| compound | system | method | remark | mean Zn–OAr bond length [Å] | d_av(Zn–O_carboxyl) [Å] | average Zn–O_w bond distance [Å] | number of hydrogen bonds accepted from the solute by outer-shell water molecules | number of hydrogen bonds donated to the solute by outer-shell water molecules |
|---|---|---|---|---|---|---|---|---|
| neutral complex [Zn(C7H4O3)(H2O)4] in water | octahedral, singlet, ligand bound by 1 carboxyl O and 1 phenolic O; ligand, in any protonation state: salicylate | B3LYP-D4/C-PCM with 12 explicit outer waters | a structure keeps a stray imaginary mode | 2.048 | 2.066 | 2.178 | 8 | 7 |